DFT results

* ordered CdTe0.75S0.25 [Pmm2], evaluated at temperature T = 300 K: r2SCAN+rVV10 frequency below which phonons contribute 50% of κL 22 cm^-1, frequency below which phonons contribute 90% of κL 59 cm^-1
* Y3(SeO3)4F [P63]: r²SCAN rms displacement of F along c at 298 K 0.116 Å, rms displacement of F perpendicular to c at 298 K 0.100 Å